Within r²SCAN, Mg2Pd3In (space group P-3m1) is found to have an absorption of a small sphere in water (400 to 700 nm) of 37 μm²/μm³ and an absorption of a small sphere in water (700 to 1350 nm) of 2.1 μm²/μm³.
MnCrO3 (space group P-1) was studied in r2SCAN+U, where its elastic constant (C44) equals 99.3 GPa, its elastic constant (C55) equals 121 GPa, its elastic constant (C66) equals 94.5 GPa, its elastic constant (C14) equals 12.6 GPa, its elastic constant (C15) equals -0.7 GPa and its elastic constant (C16) equals 21.0 GPa.